Simulation summary

| Compound | Space group | Case | Method | Result |
|---|---|---|---|---|
| Ag2CuAl4 | R-3m | - | MACE-MPA-0 (machine-learned potential) | lowest optical phonon at the zone centre (negative if imaginary) 23.06 cm⁻¹ |
| InGaS2Se | Cmc21 | - | MACE-MPA-0+D3(BJ) (machine-learned potential) | lowest optical phonon at the zone centre (negative if imaginary) 39.42 cm⁻¹ |
| ZrRuCoGa | F-43m | - | MACE-MPA-0 (machine-learned potential) | lowest optical phonon at the zone centre (negative if imaginary) 181.6 cm⁻¹ |
| Si3As4 | P-43m | [111] axis strained uniaxially by -3% | r2SCAN meta-GGA | lowest optical phonon at the zone centre (negative if imaginary) 101.5 cm⁻¹ |
| Bi7SbSe12 | Pm | - | PET-OMAD-S+D3(BJ) (machine-learned potential) | lowest optical phonon at the zone centre (negative if imaginary) 27.46 cm⁻¹ |
| MnIrCoSn | F-43m | - | DFT (PBEsol) | lowest optical phonon at the zone centre (negative if imaginary) 167.4 cm⁻¹ |
| Hg2Zn5S4Se3 | R3m | - | PET-OMAD-S (machine-learned potential) | lowest optical phonon at the zone centre (negative if imaginary) 20.96 cm⁻¹ |
| C7H7ClO4 | P-1 | under an applied pressure of 0.5 GPa | r2SCAN+D3(BJ) | lowest optical phonon at the zone centre (negative if imaginary) 44.19 cm⁻¹ |
| W4Fe | I4/m | - | MACE-MPA-0 (machine-learned potential) | lowest optical phonon at the zone centre (negative if imaginary) 112.5 cm⁻¹ |
| Rb2CaSe2O8 | R-3m | - | DFT (PBEsol) | lowest optical phonon at the zone centre (negative if imaginary) -61.14 cm⁻¹; mean electronic relative permittivity 2.926; long-wavelength refractive index (mean over directions) 1.711; birefringence (extraordinary less ordinary index) -0.034 |
| Re2IrNi3Ga2 | P-4m2 | - | DFT-LDA | lowest optical phonon at the zone centre (negative if imaginary) 90.36 cm⁻¹ |
| Mg2ScCd | I4/mmm | - | PET-OMat-S (machine-learned potential) | lowest optical phonon at the zone centre (negative if imaginary) 63.52 cm⁻¹ |
| TiSSe | - | atomically thin sheet, uniaxially strained in-plane by +2%, normal to a shortest lattice vector | SevenNet-l3i5 (machine-learned potential) | lowest optical phonon at the zone centre (negative if imaginary) 105.8 cm⁻¹ |
| ordered Ga0.5Al0.5As | P-4m2 | strained +5.4% in shear between [100] and [001] | r2SCAN meta-GGA | lowest optical phonon at the zone centre (negative if imaginary) 75.37 cm⁻¹; mean electronic relative permittivity 9.780; long-wavelength refractive index (mean over directions) 3.127 |
| Lu3PtAu2 | P4/mmm | - | HSE06 hybrid DFT | lowest optical phonon at the zone centre (negative if imaginary) 48.84 cm⁻¹ |
| C6H5N3OS | P21 | under an applied pressure of 6 GPa | rVV10 | lowest optical phonon at the zone centre (negative if imaginary) 26.78 cm⁻¹ |
| MgB2Te4 | I4/m | - | DFT (PBEsol) | lowest optical phonon at the zone centre (negative if imaginary) 66.63 cm⁻¹ |
| In2BAl5N8 | Cm | - | PET-OMAD-S (machine-learned potential) | lowest optical phonon at the zone centre (negative if imaginary) -292.1 cm⁻¹ |
| TaNbSi2P2 | Pm | - | r2SCAN meta-GGA | lowest optical phonon at the zone centre (negative if imaginary) 61.67 cm⁻¹ |
| V4C2InSn | P-6m2 | - | HSE06 hybrid DFT | lowest optical phonon at the zone centre (negative if imaginary) 74.50 cm⁻¹ |
| Cs2Hg2Te3 | C2/m | - | PET-OMat-S (machine-learned potential) | lowest optical phonon at the zone centre (negative if imaginary) -30.38 cm⁻¹ |
| LiC2N3 | Cmcm | - | rVV10 | lowest optical phonon at the zone centre (negative if imaginary) 41.32 cm⁻¹ |
| La3Pt2N3P2 | I4/mmm | - | DFT (PBEsol) | lowest optical phonon at the zone centre (negative if imaginary) -51.71 cm⁻¹ |
| C10H6O6 | C2/c | under an applied pressure of 6 GPa | r2SCAN+D3(BJ) | lowest optical phonon at the zone centre (negative if imaginary) 82.35 cm⁻¹ |